DFT results

Task: estimate the DFT-HSE06 result for an O dangling bond (backed by one Si) with added F near the interface of SiO2 on the polar faces of 4H-SiC (3.3 Å from interface 1 on the amorphous SiO₂ side, Si-face (0001) 4H-SiC/SiO₂ interface) (remark: one site in one model; a lower structure may be missing; the passivant doesn't stay bonded at the defect; the defect moves or rebonds away from this site; its depth differs with its charge; this method missed its lab check).
Answer: transition level above valence band of 4H-SiC (+1/-1) 1.35 eV and transition level above valence band of 4H-SiC (-1/-2) 2.95 eV

Q: What does DFT-HSE06 give for C at an interstitial site near the interface between (0001)-oriented 4H-SiC and its Al₂O₃ overlayer (d = 4.4 Å on the 4H-SiC side of interface 1 with Al₂O₃, Si face (0001), bonding 1C+2Si (q = +2), 1C+3Si (q = -2)) (remark: one site in one model; this method missed its lab check)?
A: The transition level above valence band of 4H-SiC (-1/-2) is 2.78 eV, the transition level below conduction band of 4H-SiC (-1/-2) is 0.35 eV, the transition level above valence band of amorphous Al2O3 (-1/-2) is 4.31 eV and the transition level below conduction band of amorphous Al2O3 (-1/-2) is 1.13 eV.